Computed values

At the vdW-DF-C09 level, MoW3O12 (Cm) (remark: doubtful) shows a conduction-band effective mass of 0.54 m_e. According to DFT (LDA), Ag2MgGeSe4 (#5) has a conduction-band effective mass of 0.07 m_e. According to HLE16, Bi2Sb4SeTe8 (#8) has a conduction-band effective mass of 0.17 m_e. At the DFT-PBEsol level, Na3H2I (#71) shows a conduction-band effective mass of 0.46 m_e. According to HLE16, B4P3As (I-42m) (remark: doubtful) has a conduction-band effective mass of 0.34 m_e. At the DFT-r2SCAN level, Mg2CdHgTe3Se (P1) shows a conduction-band effective mass of 0.15 m_e. According to HSE06+D3(BJ), SbSeO (#5) has a conduction-band effective mass of 0.42 m_e. At the r2SCAN+rVV10 level, PbLiCsSe2 (#12) shows a conduction-band effective mass of 0.44 m_e. At the mBJ level, Cs2K2Mg4SbAs3 (I4mm) shows a conduction-band effective mass of 0.28 m_e. At the DFT-r2SCAN level, CuMgNaF6 (#149) (remark: doubtful) shows a conduction-band effective mass of 5.98 m_e. According to r2SCAN+D4, CaSb2F12 (#5) has a conduction-band effective mass of 0.85 m_e. At the OFR2 level, Mg2HgZnS4 (I-42m) shows a conduction-band effective mass of 0.20 m_e.